Simulation summary

[DD-RSH-CAM] GeSi3 [P-4m2], Ca substitutional on Ge (Ca_Ge), an ordered alloy (remark: this charge state isn't settled): nearest-neighbour Ca–Si distance, charge state -2 = 2.81 angstrom, off-centre displacement of the Ca atom at charge -2 = 1.02 angstrom